Simulation summary

CuNiAs2 (P-3m1); LDA (remark: without LO-TO splitting); ω_max(Γ) 282 cm-1
K2NaIBr2 (Immm); HSE06; average distance from Br to its 6 nearest neighbors 3.267 Å